compound	space group	case	theory	remark	result
HfSiO4	I4_1/amd	lanthanum-silicon pair (LaHf–SiHf), charge -2, spin 1/2, about C1 symmetry, nucleus: Hf with 8 O at 2.00 to 2.36 Å, 3.94 Å from the atom with the most spin	r²SCAN on HSE06 geometries	-	net unpaired spin inside the atomic Voronoi polyhedron 0.002 electrons
hexagonal La2O3	P-3m1	F on O's site next to Sr on La's site, charge +1, spin 1/2, on the O site with 6 La at a mean 2.73 Å, about C1 symmetry, nucleus: La with 7 O at 2.31 to 2.83 Å, 2.83 Å from the atom with the most spin	DD-PBE0 on HSE06 geometries	a lower, rearranged state exists	net unpaired spin inside the atomic Voronoi polyhedron -0.002 electrons
GaP	-	vacancy-hydrogen pair (V(P)–H(i)), charge +1, spin 1/2, about Cs symmetry, nucleus: Ga with 4 P at 2.36 Å, 3.86 Å from the atom with the most spin	HSE06	this charge is never the stable one	net unpaired spin inside the atomic Voronoi polyhedron 0.021 electrons; atomic s spin population ρ_s (PAW sphere) 0.006 electrons; N_p↑ − N_p↓ in the atom's PAW sphere 0.010 electrons; integrated d spin density inside the atomic PAW sphere 0.004 electrons
4H-SiC	-	pair made of arsenic substituting for silicon and vanadium substituting for silicon, 4H polytype, charge +1, spin 1/2, on the hexagonal site of Si and the quasi-cubic site of Si, about Cs symmetry, nucleus: V with 4 C at 1.94 to 2.02 Å, part of the defect and with the most spin	r²SCAN on HSE06 geometries	-	net unpaired spin inside the atomic Voronoi polyhedron 0.965 electrons